Calculated properties

According to r2SCAN+rVV10, SiH2(NMe2)2 adsorbed on bare Mo(110) (non-dissociative adsorption, θ = 0.89 nm⁻²) has a shortest Si(adsorbate)-Mo(surface) bond length of 2.54 angstrom, a shortest N(adsorbate)-Mo(surface) bond length of 2.33 angstrom, a shortest H(adsorbate)-Mo(surface) bond length of 1.82 angstrom, a largest Si-H bond length change upon adsorption of 0.189 angstrom, a largest Si-N bond length change upon adsorption of 0.126 angstrom and a largest C-N bond length change upon adsorption of 0.028 angstrom.